{"formula": "diamond cubic Si", "case": "interstitial N atom complexed with a substitutional S dopant, charge 0, Cs symmetry", "xc": "r²SCAN", "remark": "may depend on the cell's size and k-points", "mean distance from N to 3 Si neighbours (for the defect's N) [Å]": 1.738, "mean distance from S to 3 Si neighbours (for the defect's S) [Å]": 2.328, "net spin moment [μB]": 1}